Simulation summary

compound	system	functional	remark	result
Ag in place of one N atom 2.1 Å below the TiN(100) surface	-	rev-vdW-DF2	this method missed its lab check on pure metals	defect formation energy of substitutional Ag at N site, referenced to elemental solid Ag and gaseous NH<sub>3</sub> minus 3/2 H<sub>2</sub> 7.98 eV; energy change on moving the impurity to this site from an equivalent site 4.3 Å below the surface -0.13 eV
Y_W substitutional defect in amorphous W<sub>39</sub>Si<sub>23</sub>N<sub>38</sub>	site average	PBEsol on r²SCAN geometries	not checked against measurements; a learned potential made the glass	E<sub>sub</sub> with μ_Y and μ_W set to the bulk elements -1.38 eV
MnP-type RhSi(011) slab in which one Rh atom 0.8 Å below the Si-terminated surface is replaced by Ir	shortest axis b, longest axis c	RPBE on rescaled rev-vdW-DF2 geometries	the same calculation in rev-vdW-DF2 missed its lab check on pure metals	E<sub>f</sub>(Ir_Rh) with respect to solid Ir and Rh 0.24 eV; energy change on moving the impurity to this site from an equivalent site 3.3 Å below the surface 0.01 eV
Nb_Cu substitutional defect in amorphous Cu<sub>50</sub>Ta<sub>50</sub>	site average	r2SCAN	not checked against measurements; a learned potential made the glass; only 2 sites gave a value	E<sub>sub</sub> with μ_Nb and μ_Cu set to the bulk elements 0.61 eV
Ga_W substitutional defect in amorphous W<sub>4</sub>N	site average	r2SCAN	not checked against measurements; a learned potential made the glass	E<sub>sub</sub> with μ_Ga and μ_W set to the bulk elements 0.03 eV
single Mo-for-Ru substitution 2.1 Å under the mixed Al–Ru termination of RuAl(110)	-	RPBE on rescaled rev-vdW-DF2 geometries	the same calculation in rev-vdW-DF2 missed its lab check on pure metals	E<sub>f</sub>(Mo_Ru) with respect to solid Mo and Ru 0.24 eV; energy change on moving the impurity to this site from an equivalent site 4.2 Å below the surface -0.81 eV
Nb in place of one Ta atom 3.3 Å below the Si-terminated TaSi2(10-12) surface	-	r²SCAN+rVV10 on rescaled rev-vdW-DF2 geometries	the same calculation in rev-vdW-DF2 missed its lab check on pure metals	E<sub>f</sub>(Nb_Ta) with respect to solid Nb and Ta -0.22 eV; energy change on moving the impurity to this site from an equivalent site 4.2 Å below the surface 0.01 eV
S_Si in TiSi(210) (top surface layer, Si/Ti-terminated)	unit-cell axes b < c < a	r²SCAN+rVV10 on rescaled rev-vdW-DF2 geometries	the same calculation in rev-vdW-DF2 missed its lab check on pure metals	S_Si defect formation energy with chemical potentials from gas-phase H<sub>2</sub>S minus H<sub>2</sub> for S and the elemental solid for Si -1.56 eV; energy change on moving the impurity to this site from an equivalent site 5.0 Å below the surface -1.77 eV
Pd in place of one Al atom 5.4 Å below the Al-terminated Al3Ti(110) surface	-	BEEF-vdW on rescaled rev-vdW-DF2 geometries	the same calculation in rev-vdW-DF2 missed its lab check on pure metals	E<sub>f</sub>(Pd_Al) with respect to solid Pd and Al -0.08 eV
Ge_Zr substitutional defect in amorphous Ni<sub>50</sub>Zr<sub>50</sub>	site average	PBEsol on r²SCAN geometries	not checked against measurements; a learned potential made the glass; only 2 sites gave a value	E<sub>sub</sub> with μ_Ge and μ_Zr set to the bulk elements -0.73 eV
Ge substituted for one Si atom 5.1 Å below the Si-terminated C49-TiSi<sub>2</sub>(021) surface	a shortest, c intermediate, b longest axis	rev-vdW-DF2	this method missed its lab check on pure metals; the real surface would probably be partly covered by its own adatoms	E<sub>f</sub>(Ge_Si) with respect to solid Ge and Si 0.30 eV
amorphous Ta<sub>50</sub>C<sub>25</sub>N<sub>25</sub> with one Ta atom replaced by V	site average	PBEsol on r²SCAN geometries	not checked against measurements; a learned potential made the glass	E<sub>sub</sub> with μ_V and μ_Ta set to the bulk elements 0.15 eV